DFT results

[DFT (PBEsol)] VCo (space group Pm-3m): orbital part of the moment on the most strongly magnetic element = 0.037 μB
[SevenNet-l3i5 (machine-learned potential)] W2HfVN4 (space group R3m) (remark: doubtful: it relaxed to a cell whose proportions differ from the given one's by over 8%): atomic volume = 10 A^3/atom